Calculated properties

formula & space group & system & theory & result \\
\hline
LiHf$_2$N$_3$ & Immm & (010) surface plane & r2SCAN & ionization potential (IP) 4.28 eV \\
ordered Sr$_{0.5}$Ca$_{0.5}$N$_2$ & P4/mmm & - & r2SCAN & ΔH$_f$ -0.62 eV atom⁻¹ \\